Computed values

Crystal	Space group	System	Theory	Remark	Energy of substitution [eV]
tetragonal barium titanium oxide	P4mm	Sr_{Ba} center, 1 in 8	DFT (PBEsol)	-	-0.10
dimagnesium tricarbide	C2/m	Ca_{Mg} center, 1 in 24	DFT (LDA)	doubtful: it includes the strain energy of another functional's geometry	-0.71
NbMoSn2S8	Pmm2	Sb_{Sn} center (site 2 of 2), 1 in 4	hybrid DFT (HSE06)	doubtful: it includes the strain energy of another functional's geometry	0.25
CV2	P-3m1	Sb_{V} center, 1 in 18	PET-OMat-S (machine-learned potential)	-	3.91
LuTlS2	R-3m	Cd_{Tl} center, 1 in 7	hybrid DFT (HSE06)	doubtful: it includes the strain energy of another functional's geometry	1.28
LiBaSb	P6_3/mmc	Zn_{Li} center, 1 in 8	DFT (PBEsol)	-	1.08
metallic rhodium	Fm-3m	Pb_{Rh} center, 1 in 27	DFT (r2SCAN)	-	0.92
Zr3IrRhAuZn3	P3	Ag_{Ir} center, 1 in 6	DFT (r2SCAN)	-	1.79
Cu2ZnGeTe4	I-42m	Sn substituting for Te, 1 in 16	PET-OMat-S+D3(BJ) (machine-learned potential)	-	1.15
TaNb5AsP5	P1	Pb_{As} center, 1 in 4	hybrid DFT (HSE06)	-	3.88
dicalcium cuprate	Immm	P_{Cu} center, 1 in 5	hybrid DFT (HSE06)	-	-2.75
Ni2In3	P-3m1	Ru_{In} center (11-fold site), 1 in 18	hybrid DFT (HSE06)	-	1.97
Ca3PdZn8	C2/m	Na substituting for Ca (16-fold site), 1 in 9	DFT (r2SCAN)	-	0.75
Li2Ta2Se3S	P3m1	Cl_{Se} center (site 3 of 3), 1 in 12	hybrid DFT (HSE06)	-	1.76
Y2Sc3In2N7	R3m	Zr_{Sc} center (site 3 of 3), 1 in 9	PET-MAD-S 1.6 (machine-learned potential)	-	-0.10
TiNbGa6	P4/mmm	Si_{Ga} center (next to 8 Ga and 4 Nb), 1 in 24	hybrid DFT (HSE06)	doubtful: it includes the strain energy of another functional's geometry	0.30
RhPtGe2	Pmn2_1	Ru_{Rh} center, 1 in 8	r2SCAN+rVV10	doubtful: it includes the strain energy of another functional's geometry	0.68
Ga5AlN6	Pmm2	Ge_{Ga} center (site 1 of 3), 1 in 20	r2SCAN+D3(BJ)-ATM	-	2.47
ScZnRhO4	Imma	Ru substituting for Rh, 1 in 4	r2SCAN+rVV10	-	0.26
ZrOTe	P4/nmm	I substituting for Te, 1 in 8	rVV10	-	-0.24
YCo2Ge2	Cmme	Pd_{Co} center (5-fold site), 1 in 12	hybrid DFT (HSE06)	-	-1.40
YHOS	P2_1/m	Zr_{Y} center, 1 in 8	hybrid DFT (HSE06)	doubtful: it includes the strain energy of another functional's geometry	2.38
TiW2NbSe8	P-6m2	Sb_{W} center, 1 in 8	OFR2	doubtful: it includes the strain energy of another functional's geometry	3.82
titanium disilicide	P3_212	Bi_{Ti} center, 1 in 9	BEEF-vdW	doubtful: it includes the strain energy of another functional's geometry	5.24